Calculated properties

NiC8H12S4 in P-1 | r2SCAN+rVV10 | stiffness matrix element C45 1.8 GPa | stiffness matrix element C46 -4.3 GPa | stiffness matrix element C56 -1.5 GPa
SiTe₅Y₅ in #12 | r2SCAN+rVV10 | G-modulus 35.3 GPa | Young modulus 87.1 GPa | Poisson ratio 0.23 | calculated density 5.48 g/cm^3 | incompressibility K 54.1 GPa | universal elastic anisotropy index 0.95
intermetallic TiIr₆Zn₅ in #65 | r²SCAN | volume 13.7 Å³ per atom
hafnium zirconium nitride (Hf₆Zr₂N) in #225 | r²SCAN | electric field gradient V_zz at Hf -12.2 ×10²¹ V/m² | EFG asymmetry parameter η at the Hf site 0.00 | magnitude of the Hf quadrupole coupling constant 994 MHz | highest pure quadrupole resonance frequency of hafnium 213 MHz | electric field gradient V_zz at Zr 0.00 ×10²¹ V/m² | electric field gradient V_zz at N 0.00 ×10²¹ V/m²
MnCu4 in I4/m | r²SCAN | B_0 143 GPa
CaO₂SbU in #107 | r²SCAN | calculated band gap including spin-orbit coupling 0.00 eV
LaMg2Pt4Al in R-3m | r²SCAN | volume 18.3 Å³ per atom
ordered Cd₀.₅Zn₀.₅S in #26 | HSE06 | calculated smallest direct gap 2.62 eV | calculated band gap including spin-orbit coupling 2.61 eV